Computed values

PBEsol predicts that SnSi5 (P2/m) has a mean distance from Sn to its 4 nearest neighbours of 2.590 Å. GFN1-xTB (tight binding) predicts that a nitrogen substitutional on carbon (NC) in B1 germanium carbide (1-in-16 replacement) has a density of states within about 0.4 eV of the Fermi level of 0.365 states/eV per atom.